Q: What does r2SCAN meta-GGA give for W substituting for Si at the coincidence interface of tetragonal MoSi2(110) with Ti-terminated TiN(111) (one solute atom per 0.71 nm², matched at 4:9 surface cells, rotated by 0.1°, TiN strained by 0.9% and 0.6%) (remark: not checked against measurements; an idealized interface, with no sites tried inside the TiN; the conductor would break within itself first)?
A: The E_seg^FS, substitutional solute from bulk MoSi2 to the MoSi2 fracture surface (negative = bound) is -2.71 eV.

Q: What does r2SCAN meta-GGA give for Mn substituting for Si at the coincidence interface of tetragonal MoSi2(110) with β-Si3N4(0001) (one solute atom per 0.53 nm², matched at 3:1 surface cells, rotated by 29.9°, Si3N4 strained by 3.1% and 2.8%) (remark: not checked against measurements; an idealized interface, with no sites tried inside the Si3N4; the fracture surfaces are metastable)?
A: The E_seg^FS, substitutional solute from bulk MoSi2 to the MoSi2 fracture surface (negative = bound) is -1.24 eV.